First-principles data

## Ca incorporated into GaN
HSE06 multiphonon capture (equal parabolas, linear coupling) plus radiative capture results
log10 of the capture coefficient for holes: -5.49 cm³/s

## Ca incorporated into Al16Ga20N36
HSE06 multiphonon capture (equal parabolas, linear coupling) plus radiative capture results
log10 of the capture coefficient for holes: -6.43 cm³/s